AlMe3 adsorbed on fluorinated bixbyite In2O3(111), with 10.1 F per nm², coverage 0.56 per nm², intact / r2SCAN+rVV10 (remark: partly dissociated, with a bond stretched by over 18%; one of several forms of this termination; at best metastable, as a reacted form is lower in r2SCAN+rVV10) / shortest C-In bond length between adsorbate and surface 2.21 Å / shortest Al-F bond length between adsorbate and surface 1.76 Å / largest change in Al–C bond distance upon adsorption 0.481 Å